crystal & symmetry & case & method & remark & result \\
\hline
Hf2CuSi2PSe & P4/nmm & - & r2SCAN+rVV10 & - & mean surface energy of the equilibrium shape 0.73 J/m²; share of the equilibrium shape on its main form of face 72 %; flatness of the equilibrium shape 5.45; elongation of the equilibrium shape 1; sphericity of the equilibrium shape 0.61; formation energy of a 5 nm particle -0.759 eV per atom \\
InMo3S3 & No. 176 & - & r2SCAN+rVV10 & - & mean surface energy of the equilibrium shape 0.40 J/m²; flatness of the equilibrium shape 1; elongation of the equilibrium shape 4.62; sphericity of the equilibrium shape 0.73; formation energy of a 5 nm particle -0.521 eV per atom \\
Ta7W & No. 200 & - & r2SCAN+rVV10 & - & mean surface energy of the equilibrium shape 3.02 J/m²; share of the equilibrium shape on its main form of face 32 %; flatness of the equilibrium shape 1; elongation of the equilibrium shape 1; sphericity of the equilibrium shape 0.98; formation energy of a 5 nm particle 0.441 eV per atom \\
ZrSn2O6 & No. 60 & - & DFT (r2SCAN) & - & mean surface energy of the equilibrium shape 1.44 J/m²; share of the equilibrium shape on its main form of face 56 %; flatness of the equilibrium shape 1.05; elongation of the equilibrium shape 1.05; sphericity of the equilibrium shape 0.93; formation energy of a 5 nm particle -2.322 eV per atom \\
Fe14Ru4IrGa4Te4 & No. 123 & - & DFT (r2SCAN) & - & mean surface energy of the equilibrium shape 0.98 J/m²; share of the equilibrium shape on its main form of face 61 %; flatness of the equilibrium shape 1; elongation of the equilibrium shape 1.53; sphericity of the equilibrium shape 0.88; formation energy of a 5 nm particle 0.132 eV per atom \\
Nb6HgAl & No. 129 & - & DFT (r2SCAN) & - & mean surface energy of the equilibrium shape 0.82 J/m²; share of the equilibrium shape on its main form of face 73 %; flatness of the equilibrium shape 4.85; elongation of the equilibrium shape 1; sphericity of the equilibrium shape 0.61; formation energy of a 5 nm particle 0.100 eV per atom \\
NaLi2Co4Ga5 & No. 129 & - & r2SCAN+rVV10 & - & mean surface energy of the equilibrium shape 0.53 J/m²; share of the equilibrium shape on its main form of face 67 %; flatness of the equilibrium shape 4.04; elongation of the equilibrium shape 1; formation energy of a 5 nm particle -0.074 eV per atom \\
Ba11Hf5S23 & No. 2 & face: (1 -1 0) & r2SCAN+rVV10 & - & mean surface energy of the equilibrium shape 0.39 J/m²; share of the equilibrium shape on its main form of face 59 %; elongation of the equilibrium shape 1.03 \\
MgMn2Rh4Hg2H & No. 139 & face: (0 0 1) & DFT (r2SCAN) & - & mean surface energy of the equilibrium shape 0.75 J/m²; share of the equilibrium shape on its main form of face 63 %; flatness of the equilibrium shape 3.33; elongation of the equilibrium shape 1; formation energy of a 5 nm particle -0.157 eV per atom; share of the equilibrium shape on {001} 63 % \\
TiTaC2 & No. 166 & - & DFT (r2SCAN) & - & mean surface energy of the equilibrium shape 1.70 J/m²; share of the equilibrium shape on its main form of face 100 %; flatness of the equilibrium shape 1; elongation of the equilibrium shape 1; sphericity of the equilibrium shape 0.81; formation energy of a 5 nm particle -0.728 eV per atom \\
InHf9TaO21 & P-1 & - & DFT (r2SCAN) & - & mean surface energy of the equilibrium shape 0.48 J/m²; share of the equilibrium shape on its main form of face 74 %; flatness of the equilibrium shape 5.94; elongation of the equilibrium shape 1.03; sphericity of the equilibrium shape 0.55; formation energy of a 5 nm particle -3.480 eV per atom \\
full-Heusler Ru2TaAl & - & - & DFT (r2SCAN) & - & mean surface energy of the equilibrium shape 3.08 J/m²; flatness of the equilibrium shape 1; elongation of the equilibrium shape 1; sphericity of the equilibrium shape 0.95; formation energy of a 5 nm particle -0.481 eV per atom \\
Ti10SiSb5 & No. 97 & face: (0 0 1) & DFT (r2SCAN) & - & mean surface energy of the equilibrium shape 1.41 J/m²; share of the equilibrium shape on its main form of face 29 %; flatness of the equilibrium shape 1.15; elongation of the equilibrium shape 1; sphericity of the equilibrium shape 0.98; formation energy of a 5 nm particle -0.414 eV per atom \\
PbTe2 & Pnnm & - & r2SCAN+rVV10 & - & mean surface energy of the equilibrium shape 0.28 J/m²; share of the equilibrium shape on its main form of face 37 %; flatness of the equilibrium shape 1.04; elongation of the equilibrium shape 1.13; sphericity of the equilibrium shape 0.91; formation energy of a 5 nm particle -0.130 eV per atom \\
Cs2Ca6Au2PbSb3 & P4mm & - & r2SCAN+rVV10 & - & mean surface energy of the equilibrium shape 0.37 J/m²; share of the equilibrium shape on its main form of face 59 %; flatness of the equilibrium shape 3.22; elongation of the equilibrium shape 1; sphericity of the equilibrium shape 0.73; formation energy of a 5 nm particle -0.796 eV per atom \\
PrC12Br2 & No. 67 & - & r2SCAN+rVV10 & with most of the surface rearranged & mean surface energy of the equilibrium shape 0.39 J/m²; share of the equilibrium shape on its main form of face 84 %; flatness of the equilibrium shape 12.94; elongation of the equilibrium shape 1.23; sphericity of the equilibrium shape 0.37 \\
Ba3Zr2S7 & No. 12 & - & r2SCAN+rVV10 & - & mean surface energy of the equilibrium shape 0.60 J/m²; share of the equilibrium shape on its main form of face 29 %; flatness of the equilibrium shape 1.23; elongation of the equilibrium shape 1.21; sphericity of the equilibrium shape 0.92; formation energy of a 5 nm particle -2.075 eV per atom \\
Al2SnSe4 & No. 66 & - & r2SCAN+rVV10 & - & mean surface energy of the equilibrium shape 0.31 J/m²; share of the equilibrium shape on its main form of face 27 %; flatness of the equilibrium shape 1.05; elongation of the equilibrium shape 2.22; sphericity of the equilibrium shape 0.85; formation energy of a 5 nm particle -0.761 eV per atom \\
Li2Ni5O6 & R-3m & - & r2SCAN+U+rVV10 & - & mean surface energy of the equilibrium shape 0.84 J/m²; share of the equilibrium shape on its main form of face 77 %; elongation of the equilibrium shape 1 \\
RbNaCa2I6 & No. 162 & - & r2SCAN+rVV10 & - & mean surface energy of the equilibrium shape 0.21 J/m²; share of the equilibrium shape on its main form of face 31 %; flatness of the equilibrium shape 1.53; elongation of the equilibrium shape 1; sphericity of the equilibrium shape 0.91; formation energy of a 5 nm particle -1.654 eV per atom \\
Na3Ga3SiSe8 & No. 125 & - & r2SCAN+rVV10 & - & mean surface energy of the equilibrium shape 0.36 J/m²; share of the equilibrium shape on its main form of face 41 %; flatness of the equilibrium shape 1; elongation of the equilibrium shape 2.59; sphericity of the equilibrium shape 0.85; formation energy of a 5 nm particle -0.837 eV per atom \\
Li3Sc5Co4 & No. 123 & - & DFT (r2SCAN) & - & mean surface energy of the equilibrium shape 0.84 J/m²; share of the equilibrium shape on its main form of face 59 %; flatness of the equilibrium shape 2.99; elongation of the equilibrium shape 1; sphericity of the equilibrium shape 0.75; formation energy of a 5 nm particle -0.045 eV per atom \\
Ta31Sb5Se4 & No. 75 & - & DFT (r2SCAN) & - & mean surface energy of the equilibrium shape 0.72 J/m²; share of the equilibrium shape on its main form of face 76 %; flatness of the equilibrium shape 5.51; elongation of the equilibrium shape 1; formation energy of a 5 nm particle 0.012 eV per atom \\
In2O3 & No. 61 & - & r2SCAN+rVV10 & - & mean surface energy of the equilibrium shape 1.66 J/m²; share of the equilibrium shape on its main form of face 21 %; flatness of the equilibrium shape 1.02; elongation of the equilibrium shape 1.08; sphericity of the equilibrium shape 0.97; formation energy of a 5 nm particle -1.726 eV per atom \\
Zr3N4 & No. 11 & - & DFT (PBEsol) & - & mean surface energy of the equilibrium shape 1.15 J/m²; share of the equilibrium shape on its main form of face 42 %; flatness of the equilibrium shape 1.53; elongation of the equilibrium shape 1.02; sphericity of the equilibrium shape 0.85; formation energy of a 5 nm particle -1.501 eV per atom \\
Cs3Hf12N16 & No. 155 & - & r2SCAN+rVV10 & with most of the surface rearranged & mean surface energy of the equilibrium shape 0.70 J/m²; share of the equilibrium shape on its main form of face 71 %; flatness of the equilibrium shape 5.2; elongation of the equilibrium shape 1; sphericity of the equilibrium shape 0.59; formation energy of a 5 nm particle -1.610 eV per atom \\
CsTh2Ga5 & R-3m & - & r2SCAN+rVV10 & - & mean surface energy of the equilibrium shape 0.39 J/m²; share of the equilibrium shape on its main form of face 74 %; flatness of the equilibrium shape 5.38; elongation of the equilibrium shape 1; sphericity of the equilibrium shape 0.59; formation energy of a 5 nm particle -0.445 eV per atom \\
CsLa5Ni12Ge12 & No. 13 & - & DFT (r2SCAN) & - & mean surface energy of the equilibrium shape 0.64 J/m²; share of the equilibrium shape on its main form of face 63 %; flatness of the equilibrium shape 3.88; elongation of the equilibrium shape 1.02; formation energy of a 5 nm particle -0.479 eV per atom \\
CsSc5Hf2S12 & No. 12 & - & r2SCAN+rVV10 & - & mean surface energy of the equilibrium shape 0.44 J/m²; share of the equilibrium shape on its main form of face 53 %; flatness of the equilibrium shape 2.43; elongation of the equilibrium shape 1.09; sphericity of the equilibrium shape 0.78; formation energy of a 5 nm particle -1.971 eV per atom \\
CsRbLa2Th2Ti2O12 & No. 51 & - & DFT (r2SCAN) & - & mean surface energy of the equilibrium shape 0.19 J/m²; share of the equilibrium shape on its main form of face 82 %; flatness of the equilibrium shape 10.28; elongation of the equilibrium shape 1; sphericity of the equilibrium shape 0.44 \\
Na2Mg2Zr8Cd3N4 & No. 156 & - & DFT (r2SCAN) & - & mean surface energy of the equilibrium shape 0.70 J/m²; share of the equilibrium shape on its main form of face 64 %; flatness of the equilibrium shape 3.36; elongation of the equilibrium shape 1; sphericity of the equilibrium shape 0.70; formation energy of a 5 nm particle -0.726 eV per atom \\
Zr2Se & P4/nmm & - & DFT (r2SCAN) & - & mean surface energy of the equilibrium shape 0.60 J/m²; share of the equilibrium shape on its main form of face 68 %; flatness of the equilibrium shape 3.95; elongation of the equilibrium shape 1; sphericity of the equilibrium shape 0.66; formation energy of a 5 nm particle -0.839 eV per atom \\